* gaseous In(C5Me5), name: (pentamethylcyclopentadienyl)indium: G0W0@ωB97X-D3(BJ)//ωB97X-D3(BJ) (remark: not checked against measurements) binding energy of the occupied level numbered 14 from the HOMO, degenerate sets counted once 22.3 eV, binding energy of the occupied level numbered 15 from the HOMO, degenerate sets counted once 22.9 eV, binding energy of the occupied level numbered 16 from the HOMO, degenerate sets counted once 23.0 eV, binding energy of the occupied level numbered 17 from the HOMO, degenerate sets counted once 23.1 eV, binding energy of the occupied level numbered 18 from the HOMO, degenerate sets counted once 23.1 eV, binding energy of the occupied level numbered 19 from the HOMO, degenerate sets counted once 24.1 eV
* gaseous InCl2(OEt), name: dichloro(ethoxo)indium: binary-encounter-Bethe (BEB) theory on Hartree-Fock orbitals with an ωB97M-V threshold (remark: not checked against measurements) electron-impact ionisation rate coefficient for Maxwellian electrons at kT = 2 eV 2.2e-16 m³/s, electron-impact ionisation rate coefficient for Maxwellian electrons at kT = 3 eV 2.2e-15 m³/s, electron-impact ionisation rate coefficient for Maxwellian electrons at kT = 5 eV 1.7e-14 m³/s
* a-InGaZnO4 (low density, 5.53 g/cc), O atom (neighbours Zn at 1.94 Å (which has 4 O), Zn at 2.13 Å (4 O), In at 2.14 Å (6 O), In at 2.22 Å (3 O); 2.91 Å from the defect) at an O vacancy with one H 2.6 Å away (charge -1; as H on metal; the missing O was bonded to 2 In and 1 Zn; the metals nearest to the vacant site are In at 1.5 Å, In at 1.9 Å, Zn at 3.3 Å, Zn at 3.4 Å and Zn at 3.5 Å): HSE06 on r2SCAN geometries (remark: such values missed their lab check; a learned potential made the glass; the structure isn't a minimum in HSE06; metals trap two of the electrons, and in HSE06 such forms are almost never as stable as charge +1) ¹⁷O QCC (C_Q) 1.97 MHz, asymmetry parameter η of the electric field gradient tensor 0.69
* the aqueous cleavage of the Si-Si bond of SiF3-SiH2F (a cluster model of silicon) by F⁻, 3 further explicit waters, etchant at 1 mol/L, associative path: DLPNO-CCSD(T)/CBS//B3LYP-D4 plus ωB97M-V/SMD solvation (remark: this method missed its lab check) Gibbs energy change from the separated reactants to the first intermediate (adduct) at 25 °C -27.2 kJ/mol, relative free energy of TS2 at 25 °C (Si-O bond formation, separated reactants taken as zero) -13.1 kJ/mol, relative free energy at 25 °C of the adduct formed as the second intermediate, with the sum of the isolated reactants set to zero -15.0 kJ/mol, Gibbs energy at 25 °C of the third reaction intermediate (bond broken, new group bonded to the center) minus that of the separated reactants 24.2 kJ/mol, Gibbs free energy of the fourth transition state (2 H transfers) relative to the separated reactants at 25 °C 35.3 kJ/mol, free energy of the product complex with respect to the isolated reactants at 25 °C -153.8 kJ/mol
* α-cristobalite SiO2(101) slab with single (Q3) silanols at a coverage of 4.9 nm⁻², N atom (in C2H7NSSb; bonded to 2 C and Sb; accepting an H bond from O) of the adsorbed product of the step O-Sb(NMe2)2* + H2S → O-Sb(NMe2)(SH)* + HNMe2 (earlier: Sb(NMe2)3 binds at O-H and loses NMe2 as HNMe2), adsorbate coverage of 0.61 per nm²: PBEsol ΔSCF on r2SCAN+rVV10 geometries (remark: its lab check passed, but had no case like this; the product may have lower forms; less sure, as electrons probably drifted into a level that the hole pulls down) N 1s binding energy (referenced to the vacuum level of the adsorbate-free surface, calibrated to one measured line) 404.53 eV
* m-ZrO2, Sr_Zr center, charge -1, spin 1/2, about C1 symmetry, nucleus: Sr with 7 O at 2.29 to 2.49 Å, part of the defect, 2.38 Å from the atom with the most spin: hybrid DFT (HSE06) (remark: this charge is never the stable one) net spin within the atom's Voronoi cell 0.017 electrons, atomic s spin population ρ_s (PAW sphere) 0.007 electrons, N_p↑ − N_p↓ in the atom's PAW sphere 0.010 electrons, d-projected spin magnetization within the atom's PAW sphere 0.009 electrons, f-orbital spin population in the atom's PAW sphere 0.002 electrons
* HfSSe/HfSe2 heterobilayer (top/bottom) in AbC/AcB stacking, upper layer Se-Hf-S bottom to top, stacking written from the bottom layer up, anion sites capitalized, lattice mismatch fully accommodated by strain: rev-vdW-DF2 (remark: not checked against measurements) electrostatic potential difference (vacuum above minus vacuum below) 117.8 mV, rigid-layer shear mode frequency 12.6 cm⁻¹, ω_LBM (rigid layers) 28.2 cm⁻¹
* oxygen-vacancy–selenium complex near the interface of an amorphous SiO2 film on amorphous InGaZnO4, 1.3 Å into the a-InGaZnO4 from interface 1: hybrid DFT (HSE06) (remark: one site in one model) net spin moment of the cell at charge +4 0.00 μB, nearest-neighbour distance of the Se atom (Se–O), q = +4 1.783 Å, IAO charge of the Se atom, charge state +4 0.88 e
* amorphous multicomponent oxide with In, Ga and Zn cations in a mole ratio of 3:1:1, O atom (neighbours Ga at 1.87 Å (which has 4 O), In at 2.09 Å (5 O), In at 2.16 Å (5 O)), melt-quench model no. 6, without defects, 1 eV smearing, energy calibration from the experimental ZnO peak position: LAK with a full core hole on r2SCAN geometries (remark: such values missed their lab check; a learned potential made the glass) E_onset (O K-edge, σ = 0.25 Mb) 531.89 eV, center of gravity of the O K-edge absorption from 528 to 548 eV 538.57 eV, O K-edge XAS peak position (1st of 4 peaks) 533.7 eV, photon energy of O K-edge absorption peak 2 of 4 536.1 eV, energy of the 3rd of 4 absorption maxima at the oxygen K edge 542.2 eV, X-ray absorption peak energy E_p (O K edge, 4th of 4 peaks) 545.4 eV
* rocksalt-structured Zn0.67Mg0.33O with substitutional Sn (4.17% of cation sites) and charge-compensating cation vacancies (4.17% of cation sites), relaxed lattice parameters and positions (zero stress), one Zn28Mg16Sn2O48 SQS, no configurational averaging: r2SCAN+rVV10 (remark: not checked against measurements) lattice parameter a 4.249 Å
* (111) surface of CdF2, ligand transfer F* + BCl3 → Cl* + BFCl2, which hands Cl to a top Cd atom (originally bonded to 7 F), in-plane supercell area: 1.50 nm2: HSE06-D3(BJ)//r2SCAN+rVV10 (remark: not checked against measurements) adsorption energy before reaction (negative if bound) -1.58 eV, reaction energy from the separated reactants to the separated products -1.45 eV, ΔE_rxn (separated reactants → adsorbed products, before desorption) -1.73 eV, desorption energy of the volatile product 0.28 eV
* amorphous multicomponent oxide with In, Ga and Zn cations in a mole ratio of 2:1:3, Zn atom (bonded to 5 O; to 4 O without the defect; 2.84 Å from the defect) at interstitial H (charge -1; as a hydroxyl; nearest metals Zn at 2.3 Å, Zn at 2.3 Å, Zn at 2.5 Å, Zn at 2.6 Å and Zn at 2.8 Å): LAK on r2SCAN geometries (remark: such values missed their lab check; a learned potential made the glass; metals trap two of the electrons, and in HSE06 such forms are almost never as stable as charge +1; includes a lasting rearrangement of the glass) zinc-67 quadrupolar coupling C_Q -24.8 MHz